With RPBE, we obtain for the Σ11 (113)[1-10] symmetric tilt grain boundary in rock-salt HfN (remark: not checked against measurements) a W_sep of 2.28 J/m2.
With r2SCAN meta-GGA, we obtain for a Zn atom (bonded to 5 O; 3.44 Å from the defect) at an O vacancy holding one H (charge -1; as H on metal; the missing O was bonded to 3 In and 1 Zn; nearest metals Zn at 1.8 Å, In at 1.8 Å, In at 2.2 Å, Zn at 2.9 Å and In at 3.2 Å) in amorphous indium zinc oxide with an atomic In:Zn ratio of 2:1 (remark: not checked against measurements; a learned potential made the glass; it may ionize in a larger cell; metals trap two of the electrons, and in HSE06 such forms are almost never as stable as charge +1; without the cell's charged background, about 0.2 eV higher per unit of positive charge; with the core hole its sign may differ) a Zn 1s BE shift (initial state only) vs. mean Zn BE of the defect-free film of 0.03 eV and a ΔE_B(Zn 1s, initial state) with respect to the same site in the defect-free cell of 0.25 eV.
With DFT (PBEsol), we obtain for the [001] symmetric tilt GB Σ25(710) of body-centred cubic Mo (remark: the same calculation in r2SCAN missed its lab check) a grain boundary energy per unit area of 1.738 J/m2.
With r2SCAN meta-GGA, we obtain for a Ga atom (bonded to 6 O at 1.91 to 2.12 Å) in amorphous indium gallium oxide with an atomic In:Ga ratio of 2:1 (defect-free, quenched sample 2) (remark: such values missed their lab check; a learned potential made the glass; the sign means little, as η is near 1) a ⁷¹Ga quadrupole coupling C_Q (eQV_zz/h) of 17.1 MHz and an EFG tensor asymmetry of 0.92.
Calculations on the gas-phase reaction Sc(N(CH3)2)3 → Sc(CH3NCH2)(N(CH3)2) + HN(CH3)2 with ωB97M(2)//PBE0-D3(BJ) (remark: not checked against measurements) yield a molar reaction enthalpy at 298 K of 249.1 kJ/mol.
Calculations on SiCl2 on H-covered Ru(0001) (θ_H = 1 ML, fcc hollows) (coverage 0.99 per nm², intact) with rev-vdW-DF2 (remark: a bond of the surface opens) yield a shortest adsorbate–surface Si–Ru distance of 2.34 Å.
Calculations on an O atom (neighbours In at 2.06 Å (which has 4 O), In at 2.07 Å (5 O), In at 2.17 Å (5 O); 2.08 Å from the defect) at an O vacancy (charge +2; the missing O was bonded to 2 In and 1 Ga; nearest metals In at 2.3 Å, In at 2.4 Å, Ga at 2.6 Å, Zn at 3.4 Å and Ga at 3.5 Å) in amorphous In-Ga-Zn oxide (In:Ga:Zn = 3:1:2) (1 eV broadening, energy scale calibrated to ZnO's measured peak) with LAK with a full core hole on r2SCAN geometries (remark: such values missed their lab check; a learned potential made the glass) yield an O K-edge absorption onset at a cross section of 0.25 Mb of 530.40 eV, a center of gravity of the O K-edge absorption from 528 to 548 eV of 538.28 eV, a location of the 1st of 2 maxima in the O K-edge absorption cross-section of 533.3 eV and a hν at the 2nd of 2 O K-edge absorption maxima of 536.1 eV.
Calculations on Si-doped tetragonal ZrO2 (P42/nmc) with 6.25% of the cation sites substituted (clamped to the polar phase's (001) plane at 0% biaxial strain, in its own lowest orientation, one quasi-random Zr30Si2O64 cell) with HSE06 on r2SCAN+rVV10 geometries (remark: not checked against measurements; the tetragonal cell is distorted, and is tetragonal only on average) yield a computed bandgap energy (counting any defect levels) of 5.8 eV.
With optB88-vdW//rev-vdW-DF2, we obtain for the reaction CH3O* → CH3* + O* on Al-terminated Al3Ti(110) (remark: not checked against measurements) a reaction energy at infinite separation of the adsorbed species of -1.17 eV.
Calculations on layered hexagonal (held flat) AlN with Gd on 41.7% of the cation sites (stress-free, one quasi-random Al28Gd20N48 cell) with DFT-LDA (remark: not checked against measurements) yield an E − E_wz of 169.9 meV per formula unit.
Calculations on t-phase HfO2 (P42/nmc) with 6.25% Y (cation-site basis) and 1.56% compensating O vacancies (O-site basis) (clamped to the polar phase's (001) plane at -3% biaxial strain, in its own lowest orientation, one quasi-random Hf30Y2O63 cell) with r2SCAN+rVV10 yield a density of 10.499 g/cm³ and an effective polar phonon frequency of 215 cm⁻¹.
With binary-encounter-Bethe (BEB) theory on Hartree-Fock orbitals with an ωB97M-V threshold, we obtain for gaseous tmeda (name: tetramethylethylenediamine) a total electron ionization (EI) cross-section maximum of 20.6 Å².
Calculations on a free-standing (100) film of 6 cation layers cut from antipolar orthorhombic (Pbca) Hf0.5Zr0.5O2 (indexed on a 10.0 × 5.2 × 5.1 Å cell, Hf and Zr in alternate planes, bare) with r2SCAN+rVV10 (remark: not checked against measurements) yield an effective coordination number in cation layer 1 from the surface, averaged over both faces of 5.4, an effective coordination number in cation layer 2 from the surface, averaged over both faces of 6.8 and an effective coordination number in cation layer 3 from the surface, averaged over both faces of 6.9.
With detailed balance with unit sticking on rev-vdW-DF2, we obtain for CH3 adsorbed on the Si-terminated NiSi2(111) surface (remark: this method missed its lab check on binding energies) a log10 of the rate constant for desorption in s⁻¹ at 200 °C of -11.1, a log10 of the rate constant for desorption in s⁻¹ at 300 °C of -6.4 and a log10 of the rate constant for desorption in s⁻¹ at 400 °C of -3.1.
With ωB97M-V//ωB97X-D3(BJ), we obtain for the gas-phase oxidative addition Ir(MeCp) + CH3OH → IrH(CH3O)(MeCp) (remark: this method missed its lab check on transition metals' reaction enthalpies; strong spin-orbit coupling is left out) a ΔH of reaction at 298 K of -268.4 kJ/mol, a free enthalpy of reaction Δ_rG at 100 °C and 1 bar of -201.1 kJ/mol, a free enthalpy of reaction Δ_rG at 200 °C and 1 bar of -182.4 kJ/mol, a free enthalpy of reaction Δ_rG at 300 °C and 1 bar of -163.8 kJ/mol and a free enthalpy of reaction Δ_rG at 400 °C and 1 bar of -145.3 kJ/mol.
Calculations on H2 adsorbed on a full inhibitor layer of methanethiol (bound by MeSH → CH3S* + ½ H2; 6.1 per nm²) on Cu (111), bare (1.48 nm² cell) with RPBE//r2SCAN+rVV10 (remark: r2SCAN+rVV10 missed its lab check on layers' densities and losses) yield an energy of molecular adsorption, with negative values meaning bound of 0.04 eV.
With r2SCAN+rVV10, we obtain for AlCl3 adsorbed on amorphous SiO2 with 4.1 F per nm² (coverage 0.69 per nm², intact) (remark: not checked against measurements; one small patch, and a learned potential made the glass; counts from the monomer, though the vapour can be largely dimers; the surface is metastable, as it has a lower form) an E_ads (negative for stable adsorption) of -0.89 eV.
With scalar-relativistic r2SCAN, we obtain for a pair of neutral K and Ti atoms in vacuum (lowest electronic state found) a HOMO energy at 0.5 Å of -5.51 eV, a HOMO energy at 0.6 Å of -6.59 eV, a HOMO energy at 0.7 Å of -5.40 eV, a HOMO energy at 0.8 Å of -4.84 eV, a HOMO energy at 0.9 Å of -3.73 eV and a HOMO energy at 1 Å of -4.44 eV.
With r2SCAN+rVV10, we obtain for the reaction Si-CH3 + H2 → Si-H + CH4 of one molecule with one Si-CH3 bond in a-SiCN:H with 39 at.% H (modeled as Si36N22C28H54) (at one 1.87 Å bond picked as typical, with the attacked Si bonded to 1 H and 3 C, and the leaving C to 3 H and 1 Si at angles of 105°, 113° and 114° to the bond, at the transition state) (remark: the glass is a bond-switching model; other bonds change too) a Bader charge on Si at the site of attack of 2.78 e, a Bader charge q(C) of the leaving atom of -0.48 e, a Bader charge of the molecule-derived attacking H of -0.50 e and a net atomic charge of the transferred H from Bader analysis of 0.09 e.
With r2SCAN ΔSCF on r2SCAN+rVV10 geometries, we obtain for a Cl atom (in Cl5Si2; bonded to Si; one of 5 alike) of the adsorbed product of the step Si-H* + Si2Cl6 → Si-Si(SiCl3)Cl2* + HCl (SiCl3 = trichlorosilyl) on 2×1-reconstructed Si(100) slab with both atoms of every dimer singly H-terminated (coverage 0.85 per nm²) (remark: not checked against measurements; the product may have lower forms) a Cl 2p3/2 CLS vs. Si-bonded Cl in gas-phase Si2Cl6 of -1.54 eV, a ΔBE_initial(Cl 2p3/2) vs. Cl bonded to Si in Si2Cl6(g) of -0.35 eV and a screening term in ΔE_B(Cl 2p3/2) relative to Si-bound Cl in Si2Cl6(g) of -1.19 eV.
With optB88-vdW//rev-vdW-DF2, we obtain for the reaction NH3* + O* → NH2* + OH* on Ni/Si-terminated NiSi(010) (axes b < a < c) (remark: not checked against measurements) a reaction energy at infinite separation of the adsorbed species of 0.20 eV.
Calculations on Hf2Al3 [Fdd2] (r2SCAN structure, axes c < a < b) with r2SCAN + SOC + Boltzmann transport with a constant mean free path (remark: the same calculation in r2SCAN missed its lab check) yield a normal Hall coefficient at 295 K (low field along a, negative for n-type conduction) of 4.53 ×10⁻¹⁰ m³/C, an ordinary Hall effect (OHE) coefficient in a weak b-axis magnetic field at 295 K (negative for electrons) of 3.01 ×10⁻¹⁰ m³/C, a normal Hall coefficient at 295 K in a weak magnetic field parallel to c (negative for n-type conduction) of 5.85 ×10⁻¹⁰ m³/C and a direction-averaged initial slope dρ_H/dB of the ordinary Hall resistivity at 295 K (negative if electron-like) of 4.46 ×10⁻¹⁰ m³/C.
With r2SCAN+rVV10, we obtain for the reaction Ni(SCH3)* + Cl* + CH3SH(g) → Ni(SCH3)2* + HCl(g) at a top Ni atom (originally bonded to 5 Cl) on NiCl2(10-14) facet (1.44 nm² cell) (remark: not checked against measurements) a ligand-uptake reaction energy of 0.12 eV.
With ωB97M-V//ωB97X-D3(BJ), we obtain for the reaction MoBr(CO)⁺(g) → Mo(CO)(g) + Br⁺(g) (remark: not checked against measurements) a dissociation energy at 0 K of 8.06 eV.